DFT results

| Compound | Symmetry | Functional | Result |
|---|---|---|---|
| Ca₂Ir₂ZnGe₃ | No. 8 | DFT-r2SCAN | single-crystal elastic constant C46 1.6 GPa |
| Mg11In13 | Cmmm | DFT-r2SCAN | indium 5s density of states at the Fermi energy per eV per indium atom 0.10; indium 5p density of states at the Fermi energy per eV per indium atom 0.41 |
| Cs2TiTe3 | Cmcm | DFT-HSE06 | computed band gap 1.16 eV |
| Y₄Rh₂Pd | No. 166 | DFT-r2SCAN | Y 4d PDOS per atom integrated over occupied states 2.0; EF-referenced center of mass of the occupied Y 4d partial DOS -2.19 eV; Rh 4d PDOS per atom integrated over occupied states 8.4; EF-referenced center of mass of the occupied Rh 4d partial DOS -2.53 eV; Pd 4d PDOS per atom integrated over occupied states 9.3; EF-referenced center of mass of the occupied Pd 4d partial DOS -3.63 eV |
| ordered SrGa₀.₇₅Al₀.₂₅ | No. 25 | DFT-r2SCAN | single-crystal elastic constant C44 21.1 GPa; single-crystal elastic constant C55 14.1 GPa; single-crystal elastic constant C66 26.6 GPa |
| LaPdCuAu | R3m | DFT-r2SCAN | absorptive part of the interband relative permittivity at 3 eV 10; absorptive part of the interband relative permittivity at 5 eV 5.6 |
| RhZn₄ | No. 87 | DFT-r2SCAN | closest Zn–Zn contact distance 2.63 Å; shortest Rh–Zn bond length 2.64 Å |
| Mg₂PdAl₃ | No. 166 | DFT-r2SCAN | electric field gradient Vzz at Mg -0.49 ×10²¹ V/m²; electric field gradient asymmetry η at the magnesium nucleus 0.00; Mg quadrupolar coupling constant CQ (absolute value) 2.35 MHz; highest zero-field quadrupole resonance frequency of the Mg nuclei 0.706 MHz; electric field gradient Vzz at Al -1.23 ×10²¹ V/m²; electric field gradient asymmetry η at the aluminum nucleus 0.86 |
| KRhF6 | R-3 | DFT-r2SCAN | in-plane electron effective mass m*ab 35 m0 |
| CsLiUS₃ | No. 63 | r2SCAN+rVV10 | Li quadrupolar coupling constant CQ (absolute value) 0.059 MHz; highest zero-field quadrupole resonance frequency of the Li nuclei 0.032 MHz |
| NiPdNbTe₃ | No. 11 | r2SCAN+rVV10 | unscreened plasma energy of the conduction electrons 2.11 eV; lowest principal unscreened plasma frequency 0.96 eV; first (lowest) plasmon energy 17.53 eV; solar absorptivity of the opaque material 55 %; T_vis of a 10 nm film 27 %; hyperbolic bandwidth 0.00 eV |
| Rh₂Ir₃S₈ | No. 12 | DFT-r2SCAN | unscreened plasma energy of the conduction electrons 1.61 eV; lowest principal unscreened plasma frequency 1.20 eV; first (lowest) plasmon energy 22.77 eV; solar absorptivity of the opaque material 56 %; T_vis of a 10 nm film 32 %; hyperbolic bandwidth 0.00 eV |
| EuAl₂O(BO₃)₂ | No. 155 | r2SCAN shifted to the HSE06 gap | photon energy hν at the 1 per micron onset of direct absorption 4.50 eV; computed E_onset − Eg 1.67 eV; photon energy hν at the 10 per micron onset of direct absorption 4.66 eV; direct contribution to the absorption coefficient at 589 nm 0.00 per μm; limiting efficiency of a 0.5-micrometre-thick solar cell based on the direct absorption spectrum 1.2 % |
| AgHg₂O₂(NO₃) | No. 62 | r2SCAN+rVV10 | mean Bader charge on silver atoms 0.69 e; mean Bader charge on mercury atoms 1.01 e; mean Bader charge on nitrogen atoms 0.90 e; mean Bader charge on oxygen atoms -0.72 e |
| half-Heusler titanium cobalt antimonide | - | DFT-HSE06 | computed direct band gap 2.40 eV; computed band-gap energy (incl. SOC) 1.39 eV; computed direct band gap with SOC 2.37 eV |
| CuCo4GaS8 | F-43m | DFT-r2SCAN | splitting of the top two valence bands 0.00 eV |
| K₅NbO₅ | No. 15 | DFT-r2SCAN | shortest Nb–O bond length 1.92 Å; shortest K–O bond length 2.55 Å |
| AgNiNpO₆ | No. 163 | r2SCAN+U | Ag spin moment magnitude (with SOC) 0.52 Bohr magnetons; Ni spin moment magnitude (with SOC) 1.42 Bohr magnetons; net spin magnetisation including spin-orbit coupling 0.22 μB per formula unit |
| (NH4)2CrO4 | C2/m | r2SCAN+rVV10 | splitting of the top two valence bands 0.07 eV |
| LiN₃O₄·2H₂O | No. 15 | r2SCAN+rVV10 | electric field gradient Vzz at Li 0.078 ×10²¹ V/m²; electric field gradient asymmetry η at the lithium nucleus 0.05; Li quadrupolar coupling constant CQ (absolute value) 0.076 MHz; highest zero-field quadrupole resonance frequency of the Li nuclei 0.038 MHz |
| CsNaCeSe₃ | No. 11 | r2SCAN+rVV10 | electron effective mass me* along the b direction 40 m0 |
| Ho₅CoSb₂ | No. 62 | r2SCAN+rVV10 | mean atomic volume 25.3 Å^3/atom |
| Sc₄AsS₃ | No. 65 | DFT-r2SCAN | absorptive part of the interband relative permittivity at 0.5 eV 16; absorptive part of the interband relative permittivity at 0.75 eV 4.5; absorptive part of the interband relative permittivity at 1 eV 2.4; absorptive part of the interband relative permittivity at 1.25 eV 1.9; absorptive part of the interband relative permittivity at 1.5 eV 1.8; absorptive part of the interband relative permittivity at 2 eV 2.2 |
| Sc₆SnSi₂ | No. 71 | DFT-r2SCAN | g(EF) 0.64 per eV per atom |